Formula, Space group, Case, Functional, Energy of formation [eV/atom], measured
Th3P4-type Nd3S4, -, -, r²SCAN+rVV10, -2.4, formation enthalpy -388 kcal/mol (298 K)
Bi2CdO, P2/m, -, DFT (r2SCAN), -0.6, -
BePo, P63mc, -, DFT (r2SCAN), -0.1, -
InS4, I-4, -, hybrid DFT (HSE06), -0.1, -
FeMn3, Pm-3n, -, DFT (r2SCAN), 0.1, -
Mo2O3, P-31c, -, r²SCAN+U, -1.9, -
tetragonal zircon BiVO4, I41/amd, -, r²SCAN+D4, -2.2, -
CaH2, P42/mnm, -, DFT (r2SCAN), -0.5, "CaH2 (orthorhombic, C29 type, Pnma): formation enthalpy -45.1 kcal/mol"
CdYLa6, P-62c, -, DFT (r2SCAN), -0.1, -
Be2W2HfC4, P-3m1, -, hybrid DFT (HSE06), -0.2, -
Ga7Er, Fm-3m, -, DFT (r2SCAN), -0.1, -
ThBi3Ba4O12, R-3, spin-restricted, r²SCAN+rVV10, -2.5, -
CdZnSi2As4, I-4, -, r²SCANh, -0.2, -
Sn7Hf3Pb10O30, R3, -, r²SCAN+rVV10, -2.0, -
Ir3Si, I4/mcm, -, DFT (r2SCAN), -0.4, "formation enthalpy -36.7 kcal/mol, or -0.398 eV/atom (298 K)"
Ba2Pr3Cu4, Immm, -, r²SCAN+rVV10, -0.1, -
Pd5Ba, P6/mmm, -, DFT (r2SCAN), -0.4, -
Bi2FeCrO6, Pc, -, r²SCAN+U, -1.7, -
Ta2Ba2O7, Cmcm, -, DFT (r2SCAN), -3.3, -
Al6WO12, R-3, -, hybrid DFT (HSE06), -2.9, -
Ba3BN3, Cmcm, -, DFT (r2SCAN), -1.0, -
AlInO3, P63/mmc, -, hybrid DFT (HSE06), -2.4, -
MgCa2LiN2, R3m, -, DFT (r2SCAN), -0.8, -
B2O3, Pbcn, -, HSEsol, -2.6, "B2O3 (phase not stated): formation enthalpy -302 kcal/mol (298 K, crystalline)"
NaGeB3, Pnnm, -, DFT (r2SCAN), -0.1, -
VNaS2, C2/m, -, DFT (r2SCAN), -1.3, -
Sn2Cu3Si3P6, I-43m, -, DFT (PBEsol), -0.1, -
chalcopyrite ZnSiSb2, -, -, r²SCANh, -0.1, -
Mg2LiSi4As7, P21, -, DFT-LDA, -0.3, -
AlSbO4, I41md, -, hybrid DFT (HSE06), -2.1, -
Cu2YSi2, I4/mmm, -, DFT (r2SCAN), -0.6, -
Ti2NbWC4, P2/m, -, DFT (r2SCAN), -0.7, -